Simulation summary

* amorphous-phase InGaZnO$_{4}$, reaction Ga-O + NH3 → Ga-NH2 + H-O of one molecule with one Ga-O bond, minimum over the sampled bonds of this type: r2SCAN on r2SCAN+rVV10 geometries (remark: barely checked against measurements; a learned potential made the glass; probably about 0.2 eV too low, to judge by coupled cluster on molecules; the search is unsure in glasses with a metal) saddle-point energy (isolated molecule + pristine glass taken as zero) 0.52 eV
* amorphous-phase Ta$_{2}$O$_{5}$, reaction Ta-O + HBr → Ta-Br + H-O of one molecule with one Ta-O bond, at one Ta–O–Ta bridge of 147° chosen for a low-energy transition state and product, scissile bond 1.9 Å, 5 O around the attacked Ta, 2 Ta around the leaving O: PBE0-D3(BJ) on r2SCAN+rVV10 geometries (remark: barely checked against measurements; a learned potential made the glass; probably about 0.2 eV too low, to judge by coupled cluster on molecules; the search is unsure in glasses with a metal; the attacked bond doesn't fully break) saddle-point energy (isolated molecule + pristine glass taken as zero) 0.62 eV, barrier to reaction from the molecule's energetically most favourable state beside the bond 0.25 eV
* Si$_{0.5}$Ge$_{0.5}$(100)-(2×1) with its dimer atoms each bearing one Cl, etch step (*Ge)2(*GeCl)SiCl + Cl(g) → (*Ge)(*GeCl)SiCl2 + *Ge• (Cl• breaking the Si-Ge back bond, from the Si side), site with one Si atom initially bonded to one Cl (2.04 Å) and three Ge (2.38, 2.39, 2.46 Å), 1.22 nm² surface cell: HSE06-D3(BJ)//r2SCAN+rVV10 (remark: this method missed its lab check on barriers; one random arrangement of the alloy; semilocal DFT tends to lower or remove radicals' barriers; the saddle may be that of another motion; without the halogen atom's spin-orbit coupling) TS energy relative to separated reactants -0.23 eV
* amorphous carbon hydrogenated to 36 at.% H (model composition C$_{96}$H$_{54}$), reaction C=C + NH3 → C(NH2)-CH of one molecule with one C=C bond, at one 1.34 Å bond picked as typical, with the attacked C bonded to 1 H and 2 C, and the double bond's other C to 3 C at angles of 117° and 126° to the bond: r2SCAN on r2SCAN+rVV10 geometries (remark: barely checked against measurements; the glass is a bond-switching model; probably about 0.2 eV too low, to judge by coupled cluster on molecules) saddle-point energy (isolated molecule + pristine glass taken as zero) 3.53 eV, barrier to reaction from the molecule's energetically most favourable state beside the bond 2.62 eV
* a-SiBCN containing 8 at.% H (Si$_{28}$B$_{24}$N$_{54}$C$_{8}$H$_{10}$ cell), reaction B-C + CH3OH → B-OCH3 + H-C of one molecule with one B-C bond, at one B–C bond (1.53 Å) chosen for its low-lying transition state, where the attacked B has 2 N and 1 C neighbors and the leaving C has 2 B and 2 Si, at 86°, 113° and 129° to the bond: rev-vdW-DF2 on r2SCAN+rVV10 geometries (remark: barely checked against measurements; the glass is a bond-switching model; this glass's gap and easiest reactions may be those of defects; probably about 0.2 eV too low, to judge by coupled cluster on molecules) saddle-point energy (isolated molecule + pristine glass taken as zero) 1.03 eV, barrier to reaction from the molecule's energetically most favourable state beside the bond 1.43 eV
* amorphous GeSe2, reaction Se-Se + CH3OH → Se-OCH3 + H-Se of one molecule with one Se-Se bond, at one 2.36 Å bond picked for a low transition state, with the attacked Se bonded to 1 Ge and 1 Se, and the leaving Se to 1 Se and 1 Ge at an angle of 101° to the bond: r2SCAN+rVV10 (remark: barely checked against measurements; a learned potential made the glass; probably about 0.2 eV too low, to judge by coupled cluster on molecules; a higher saddle may lie on the way) saddle-point energy (isolated molecule + pristine glass taken as zero) 1.30 eV, barrier to reaction from the molecule's energetically most favourable state beside the bond 1.69 eV
* Si(100)-(2×1), with one Cl on each dimer atom, etch step (*O)2(*SiCl)SiCl + Cl(g) → (*O)(*SiCl)SiCl2 + *O• (Cl• breaking the Si-O back bond, from the Si side; O inserted in two of its back bonds), 1.18 nm² cell: HSE06-D3(BJ)//r2SCAN+rVV10 (remark: this method missed its lab check on barriers; a lower path may exist; any barrier to the etchant's arrival is left out; its electronic state is in doubt; other bonds change too; semilocal DFT tends to lower or remove radicals' barriers; the saddle covers only a later part of the step; without the halogen atom's spin-orbit coupling) TS energy relative to separated reactants -0.55 eV
* a-SiOCN containing 11 at.% H (Si$_{40}$O$_{40}$N$_{18}$C$_{10}$H$_{14}$ cell), reaction Si-O + HBr → Si-Br + H-O of one molecule with one Si-O bond, one scissile bond of 1.63 Å selected for a low-lying transition state, with 4 O around the target Si and 2 Si around the leaving O, whose other bond is at 156° to it: PBE0-D3(BJ) on r2SCAN+rVV10 geometries (remark: barely checked against measurements; the glass is a bond-switching model; probably about 0.2 eV too low, to judge by coupled cluster on molecules) saddle-point energy (isolated molecule + pristine glass taken as zero) 0.45 eV, barrier to reaction from the molecule's energetically most favourable state beside the bond 1.09 eV